Calculated properties

* Si dangling bond with one Ge, one O and one Si neighbour near the interface of HfO2/SiO2 on (001)-oriented Si0.5Ge0.5 strained to Si, 0.4 Å into the Si0.5Ge0.5 from interface 4, the lower (001) face of Si0.5Ge0.5 against SiO2, total charge 0, reaction: among the atoms of Si• + HF, a step that breaks Hf-F and forms Si-F: r2SCAN meta-GGA (remark: one path at one site in one model; the products have a lower arrangement; not checked against measurements) energy of the final state relative to the neutral dangling bond alone and HF in the gas -1.16 eV